Computed values

r2SCAN predicts that V3Mn2Rh (P4/mmm) has a permittivity at 633 nm (ε1) of -0.06 and a permittivity at 633 nm (ε2) of 22.

r2SCAN gives Ti3C2Bi (P63/mmc) an electrons per atom (filled shells, Ti 3d) of 2.8, a band centre from the Fermi level (filled shells, Ti 3d) of -2.90 eV, an electrons per atom (filled shells, C 2p) of 3.4, a band centre from the Fermi level (filled shells, C 2p) of -3.59 eV, an electrons per atom (filled shells, Bi 6s) of 1.8 and a band centre from the Fermi level (filled shells, Bi 6s) of -11.95 eV.

r2SCAN predicts that La2Pd2Al (P4/mbm) has a width of hyperbolic range of 0.00 eV and a mean interband ε2 from 800 to 2500 nm of 39.

r²SCAN+rVV10 predicts that PbLu2Se4 (Pnma) has a field gradient Vzz (Pb) of -8.04 ×10²¹ V/m² and a field gradient's asymmetry (Pb) of 0.41.

r2SCAN predicts that AlVO4 (C2221) has a mean electron mass of 4.10 m_e.

r²SCAN+U gives Li2PuMo2O10 (P-1) a site moments (Pu) of 1.65 μB.

r2SCAN gives Ca3Cu (Pnma) an electrons per atom (filled shells, Cu 3d) of 9.9 and a band centre from the Fermi level (filled shells, Cu 3d) of -2.95 eV.

r2SCAN gives Zr2NiAl3 (R-3m) a states at the Fermi level per eV per atom of its element (Zr 4d) of 0.49, a states at the Fermi level per eV per atom of its element (Ni 3d) of 0.20 and a states at the Fermi level per eV per atom of its element (Al 3p) of 0.085.

r2SCAN predicts that CrRh3As4 (Pm) has a nearest neighbours (Rh–As) of 2.41 Å and a nearest neighbours (Cr–As) of 2.44 Å.

r²SCAN + spin-orbit coupling predicts that V3CrIr4 (Cmmm) has an orbital moments (spins along b, Cr) of 0.033 μB and an orbital moments (spins along a, Cr) of 0.019 μB.

r²SCAN+rVV10 predicts that RaCeAgSe3 (Cmcm) has a volume of 29 Å³/atom.

r2SCAN predicts that Nd4Re2O11 (P42/n) has an electron mass (along c) of 7.3 m_e.

r²SCAN+rVV10 predicts that KTlSr2Br6 (R3) has an electron density of states mass of 0.94 m_e, an effective density of conduction states at 300 K of 2.3e+19 per cm³, a distance to the next conduction band of 0.94 eV, a hole mass of 5.8 m_e, a hole density of states mass of 5.9 m_e and an effective density of valence states at 300 K of 3.6e+20 per cm³.

r2SCAN predicts that Ir2O2F3 (C2/c) has a volume of 11 Å³/atom.

r²SCAN+rVV10 shifted to the HSE06 gap predicts that AcIBr2 (Cmcm) has an onset of direct absorption at 1 per μm of 4.71 eV, a theoretical onset above band gap of 0.91 eV, an onset of direct absorption at 10 per μm of 5.19 eV, a direct absorption at 589 nm of 0.00 per μm and an efficiency of an ideal solar cell 0.5 μm thick by direct absorption of 0.0 %.

r2SCAN gives Sc6AuIn5 (Cmmm) a volume of 22 Å³/atom.